{"compound": "InGaZnO4 (amorphous, low density, 5.24 g/cm³)", "system": "In atom (bonded to 5 O at 2.04 to 2.28 Å), quenched structure 2, no defects", "method": "HSE06 on r2SCAN geometries", "remark": "such values missed their lab check, which had only other elements; a learned potential made the glass", "¹¹⁵In C_Q [MHz]": 160}